Calculated properties

| Compound | Space group | Case | Functional | Remark | Result |
|---|---|---|---|---|---|
| PtAl2 | Fm-3m, no. 225 | fluorite structure, (111)[1-10] shear, other stress components relaxed | r²SCAN | past the first instability in r2SCAN | shortest Al-Al distance (among the unstrained crystal's neighbours, at the highest stress) 2.81 Å; longest Al-Al distance (among the unstrained crystal's neighbours, at the highest stress) 3.28 Å; shortest Pt-Al distance (among the unstrained crystal's neighbours, at the highest stress) 2.54 Å; longest Pt-Al distance (among the unstrained crystal's neighbours, at the highest stress) 2.58 Å |
| second transition state in the aqueous oxidation of the Si-Si bond of Si(OH)3-SiH2F (a cluster model of silicon) by HO2⁻ | - | 3 further explicit waters, etchant at 1 mol/L, multistep oxidation; at this point: Si-O forms, Si-Si breaks, O-O breaks and 3 H transfers | ωB97M-V/SMD//B3LYP-D4 | - | Si-Si Wiberg bond order (bond to the leaving group) 0.70; intrinsic atomic orbital charge on the central Si 1.45 e; intrinsic atomic orbital charge on the leaving Si 0.95 e; Si-O Wiberg bond order (forming bond) 0.12 |
| TiAlN2 | I4_1/amd, no. 141 | migration of the In interstitial, ordered alloy | r²SCAN | - | Bader charge of In (in the lowest state) 1.73 e; magnetic moment of In (in the lowest state) 0.01 μB; relaxation volume (in the lowest state) 29.8 Å³; shortest In-N distance (in the lowest state) 2.15 Å |
| a Si vacancy with added 3 H near the interface of pseudomorphic Si0.75Ge0.25 on Si(001) | - | 3.4 Å into the Si0.75Ge0.25 from interface 1 | HSE | one site in one model | net spin moment (charge state -1) 0.00 μB |
| α-cristobalite SiO2(101) with 4.9 single silanols per nm² | - | band of the bend of OH bonded to Zn (one mode per cell) at the reacting site before the step Zn-O-H* + Hf(NMe2)4 → Zn-O-Hf(NMe2)3* + HNMe2 (earlier: ZnMe2 binds at O-H and loses Me as CH4, then H2O replaces the grafted group's Me with OH, releasing CH4), 1.6 nm² cell | GGA-PBEsol | such values missed their lab check in r2SCAN+rVV10 | harmonic wavenumber 784 cm-1 |
| hydroxylated monoclinic HfO2 (-111) facet with 2.3 terminal OH and 2.3 μ-OH groups per nm² | - | C atom (in C7H11NZr; bonded to 3 H and N; one of 2 alike) of the adsorbed product of the step O-H* + O-Zr(C5H5)(NMe2)2* → (O)2Zr(C5H5)(NMe2)* + HNMe2 (earlier: ZrCp(NMe2)3 binds at O-H and loses NMe2 as HNMe2), adsorption density 0.76 nm⁻² | HSE06 ΔSCF on r²SCAN+rVV10 geometries | not checked against measurements; the product may have lower forms | core-level C 1s binding-energy shift (relative to C bonded to 3 H and N in gaseous ZrCp(NMe2)3) -0.43 eV |
| SiO2 on (11-20)-oriented SiC (4H polytype) | - | C atom (bonded to 3 Si at 1.77 to 1.79 Å; 2.1 Å from the defect's centre; 2.0 Å into the 4H-SiC from the interface) at a Si vacancy (charge -2; spin moment 2 μB; 3.8 Å into the 4H-SiC from the interface) in a stack | PBEsol ΔSCF on HSE06 geometries | atoms' shifts narrowly missed their lab check; one small model of the interface; the mean of any spin-split line | core-level C 1s binding-energy shift (relative to the same atom without the defect) -2.49 eV |
| SiO2/Si(110) | - | Si atom (bonded to 1 H at 1.60 Å, 1 O at 1.61 Å and 2 Si at 2.34 to 2.38 Å; bonded to the added H; 1.0 Å into the Si from the interface) at interstitial H (charge +1; 1.3 Å into the Si from the interface) in a stack | HSE06 ΔSCF | atoms' shifts narrowly missed their lab check; one small model of the interface; the frozen core made Si's shifts 12% too large in test molecules | core-level Si 2p binding-energy shift (relative to the same atom without the defect) 1.38 eV |
| initially bare NbN(100) after substitution of 10.3 N/nm² by O | - | cell area 0.78 nm² | r²SCAN+rVV10 | a rebuilt layer, which a real surface needn't reach | work function 4.00 eV; change in work function from the unmodified surface 0.83 eV |
| reaction Ni(iPr-dad)2(g) + 1/2 [Al(N(CH3)2)3]2(g) → NiAl(s) + 2 iPr-dad(g) + 3/2 HN(CH3)2(g) + 3/2 CH3NCH2(g) | - | iPr-dad: 1,4-diisopropyl-1,4-diazabutadiene | RPBE//rev-vdW-DF2 | this method missed its lab check, putting depositions too far uphill | electronic reaction energy 0.66 eV; reaction free energy with each gas at 1 bar (200 °C) -2.71 eV; reaction free energy with each gas at 1 bar (300 °C) -3.36 eV; reaction free energy with each gas at 1 bar (400 °C) -4.00 eV |
| β-Ga2O3 | C2/m | Al on Ga's site next to Fe on Ga's site, charge +1, spin 2, on the Ga site with 6 O at a mean 2.00 Å and the Ga site with 6 O at a mean 2.00 Å, about C1 symmetry, nucleus: O with 1 Fe at 1.86 Å and 2 Ga at 1.88 to 1.89 Å, 1.86 Å from the atom with the most spin | HSE | the ground state is unsure | net p spin on the atom (in its PAW sphere) 0.030 electrons |
| theta-Al2O3 | - | H–Hf complex (H_i–Hf_Al), charge -1, spin 1/2, on the Al site with 6 O at a mean 1.93 Å, about Cs symmetry, nucleus: Al with 4 O at 1.77 to 1.86 Å, 2.88 Å from the atom with the most spin | r²SCAN on HSE06 geometries | the isotropic part lacks core polarization | isotropic ²⁷Al hyperfine coupling a 207 MHz; axial ²⁷Al hyperfine coupling b (A∥ = a + 2b) 16.7 MHz |
| non-crystalline CaMgSi2O6 | - | reaction Ca-O + HF → Ca-F + H-O of one molecule with one Ca-O bond, for one 2.31 Å bond chosen for a low-energy transition state, attacked Ca bonded to 6 O, leaving O bonded to 1 Si and 2 Ca at 108° and 132° to that bond | PBE0-D3(BJ) on r²SCAN+rVV10 geometries | a learned potential made the glass | calculated gap of the cell at Γ (before the molecule comes) 6.39 eV |
| H/Si0.5Ge0.5(100)-(2×1) with two H per dimer, one on each atom | - | C atom (in C2H2; bonded to H and C, and to Si of the surface) of reacted C2H2 (inserted into a surface Ge-Si bond), adsorption density 0.82 nm⁻² | r²SCAN ΔSCF on r²SCAN+rVV10 geometries | one random arrangement of the alloy; other products may be lower; less sure, as electrons probably drifted into a level that the hole pulls down | core-level C 1s binding energy (from the vacuum level of the adsorbate-free surface, calibrated to one measured line) 288.39 eV |
| Ti at the coincidence interface of Rh(111) with two sheets of graphene | - | one solute atom per 0.81 nm², matched at 13:16 surface cells, rotated by 13.9°, graphene strained by -1.6% and -1.6% | rev-vdW-DF2 | the same calculation in r2SCAN missed its lab check; an idealized interface, with no sites tried inside the graphene | Rice-Wang change in the work of separation per solute atom (negative if embrittling) (solute on the Rh fracture surface) 0.01 eV |
| CF2C(O)CC(CF)O adsorbed on η2-CuAl(001) terminated by Al and Cu (axes b < c < a) | - | - | rev-vdW-DF2 | some starts fell apart, so it may be short-lived | net Bader charge on the adsorbate -3.11 e; work function change on adsorption (one adsorbate per 1.48 nm²) 0.86 eV; highest harmonic wavenumber of the adsorbate 1544 cm-1 |